First-principles data

With DFT (r2SCAN), we obtain for PtSi2 (Pnnm) a resistivity ρ at 300 K of 27.0 μΩ cm.